Computed values

Crystal; Space group; System; Method; Remark; Impurity–vacancy binding energy (positive if attractive) [eV]
ZrN; Fm-3m, #225; molybdenum diffusing by the vacancy mechanism, Zr-site substitutional–vacancy pair, vacancy also on the Zr site; r²SCAN; not checked against measurements; 0.15
W2N; I4_1/amd, #141; tantalum diffusing by the vacancy mechanism, W-site substitutional–vacancy pair, vacancy also on the W site; PBEsol on r2SCAN geometries; "not checked against measurements; may be off by 1 eV or more, as the host rearranges round the W vacancy; the host's order may not be its lowest"; 0.73
TiAlN2; I4_1/amd, #141; zinc diffusing by the vacancy mechanism, ordered alloy, substitutional on the N site, paired with a N vacancy; RPBE on r2SCAN geometries; not checked against measurements; 0.89
CuAl2; I4/mcm; Fe migration by the vacancy mechanism, on Al's site, paired with a vacancy of Al; RPBE on r2SCAN geometries; not checked against measurements; 0.07